| Crystal | Case | Method | Remark | Result |
|---|---|---|---|---|
| low-density a-InGaZnO4 (ρ = 5.24 g/cm³) | O atom (bonded to 1 In and 3 Zn; 3.11 Å from the defect) at an O vacancy holding one H (charge -1; as H on metal; the missing O was bonded to 2 In and 2 Zn; nearest metals Zn at 2.1 Å, In at 2.2 Å, In at 2.3 Å, Zn at 2.3 Å and Ga at 3.4 Å) | r²SCAN | such values missed their lab check; a learned potential made the glass; it may ionize in a larger cell; metals trap two of the electrons, and in HSE06 such forms are almost never as stable as charge +1 | ¹⁷O quadrupole coupling constant (C_Q) 2.18 MHz; electric-field-gradient (EFG) asymmetry η 0.79 |
| In-Ga-Zn oxide (amorphous, 2:1:2 metal atomic ratio) | O atom (bonded to 1 Ga and 2 Zn at 1.78 to 1.96 Å), defect-free, melt-quenched sample 2 | r²SCAN with semicore states | such values missed their lab check; a learned potential made the glass | ¹⁷O quadrupole coupling constant (C_Q) 5.28 MHz |